Calculated properties

Q: What does r2SCAN give for Pb4MgS5 (R-3m) (at 0.5 GPa)?
A: The mean atomic volume is 24.6 A^3/atom.